Simulation summary

At the EAM (force field) level, Cu5Ni2 (space group C2/c) shows a V/N of 11.8 A^3/atom. At the DFT (PBEsol) level, Au3In3Ni3Sn (space group P3m1) shows a V/N of 18.7 A^3/atom. At the MACE-MPA-0 (machine-learned potential) level, PbS3Sn (space group P4/mbm) shows a V/N of 24.6 A^3/atom. At the PET-OMat-S (machine-learned potential) level, Co2FeTe4 (space group C2/m) shows a V/N of 19.8 A^3/atom.